Simulation summary

Task: estimate the MACE-MPA-0+D3(BJ) (machine-learned potential) result for zinc metasilicate (space group C2/m).
Answer: lowest zone-center optical phonon frequency (negative if imaginary) 41.37 cm⁻¹

Q: What does DFT-PBEsol give for RhCu3 intermetallic (space group Cmmm) (-1.5% biaxial strain in the (001) plane)?
A: The lowest zone-center optical phonon frequency (negative if imaginary) is 94.45 cm⁻¹.

Q: What does DFT-PBEsol give for Sc3AlN4 (scandium aluminum nitride) (space group C2/m) (-2.4% biaxial strain in the (001) plane, other dimensions held)?
A: The lowest zone-center optical phonon frequency (negative if imaginary) is 216.8 cm⁻¹.

Q: What does DFT-PBEsol give for LiAgCl2 (lithium silver chloride) (space group R-3m) (-1.6% uniaxial strain along [1-100])?
A: The lowest zone-center optical phonon frequency (negative if imaginary) is 78.29 cm⁻¹.